compound; space group; case; theory; remark; result
low quartz (SiO₂); -; F at the O position, in the q = +1 charge state; r2SCAN meta-GGA; "such values missed their lab check; the frozen core may make Si's shifts 10 to 20% too large"; "Si 2p XPS binding energy shift from the pristine host (initial-state approximation, one atom 1.7 Å away from the defect center) 2.13 eV; Si 2p XPS binding energy shift from the pristine host (initial-state approximation, one atom 1.8 Å away from the defect center) 2.17 eV; Si 2p XPS binding energy shift from the pristine host (initial-state approximation, one atom 3.6 Å away from the defect center) 0.92 eV"
diamond cubic Si; Fd-3m; Al on Si's site next to Pt on Si's site, charge -1; r2SCAN meta-GGA; "such values missed their lab check; the ground state's spin is unsure; one k-point can split like atoms by about 0.3 eV; the frozen core may make Si's shifts 10 to 20% too large"; "initial-state Si 2p core-level binding-energy shift relative to the perfect crystal (single atom 2.8 Å from the defect center, lower value of the 2 inequivalent sites at that distance) -0.21 eV; Si 2p BE(defective) − BE(pristine), initial state only, single atom, higher-valued of 2 kinds of site at 2.8 Å from the defect centre -0.03 eV; Si 2p XPS binding energy shift from the pristine host (initial-state approximation, one atom 2.9 Å away from the defect center) -0.84 eV; initial-state Si 2p core-level binding-energy shift relative to the perfect crystal, averaged over 2 atoms 3.1 Å from the defect center -0.68 eV; Si 2p XPS binding energy shift from the pristine host (initial-state approximation, one atom 3.2 Å away from the defect center) -0.83 eV; Si 2p XPS binding energy shift from the pristine host (initial-state approximation, one atom 3.8 Å away from the defect center) -0.16 eV"
4H-SiC; P63mc; Mg on Si's site next to interstitial H, 4H polytype, charge -1, on the Si site with 4 C at 1.88 to 1.89 Å; r2SCAN meta-GGA; such values missed their lab check; "initial-state Si 2p core-level binding-energy shift relative to the perfect crystal, averaged over 2 atoms 3.1 Å from the defect center -0.61 eV; initial-state ΔE_B(Si 2p) w.r.t. perfect crystal (avg. of 2 atoms at r = 3.3 Å from defect center, lower-valued of 2 site types at this r) -0.62 eV; Si 2p BE(defective) − BE(pristine), initial state only, single atom, higher-valued of 2 kinds of site at 3.3 Å from the defect centre -0.53 eV; initial-state C 1s core-level binding-energy shift relative to the perfect crystal, averaged over 2 atoms 3.3 Å from the defect center -0.26 eV; C 1s XPS binding energy shift from the pristine host (initial-state approximation, one atom 3.5 Å away from the defect center) -0.19 eV; initial-state Si 2p core-level binding-energy shift relative to the perfect crystal, averaged over 2 atoms 3.5 Å from the defect center -0.58 eV"
orthorhombic Si₂N₂O; Cmc2₁, No. 36; C-vacancy pair (C_N–V_O), in the q = +1 charge state; r2SCAN meta-GGA; "such values missed their lab check; the frozen core may make Si's shifts 10 to 20% too large"; "Si 2p XPS binding energy shift from the pristine host (initial-state approximation, one atom 1.3 Å away from the defect center) -0.07 eV; initial-state Si 2p core-level binding-energy shift relative to the perfect crystal, averaged over 2 atoms 2.6 Å from the defect center -0.19 eV; Si 2p XPS binding energy shift from the pristine host (initial-state approximation, one atom 3.5 Å away from the defect center) 1.45 eV; Si 2p XPS binding energy shift from the pristine host (initial-state approximation, one atom 4.2 Å away from the defect center) 0.86 eV; Si 2p XPS binding energy shift from the pristine host (initial-state approximation, one atom 4.8 Å away from the defect center) 0.86 eV"